## one H atom captured by and sitting in an O vacancy of amorphous InGaZnO₄, mean across sites
DD-PBE0 results
remark: a learned potential made the glass; not checked against measurements; in r2SCAN it would probably ionise first at some sites
minimum barrier for a single hop converting M–H to hydroxyl, q = +1: 1.37 eV
lowest barrier for a single H hop between metal atoms, charge state +1: 1.90 eV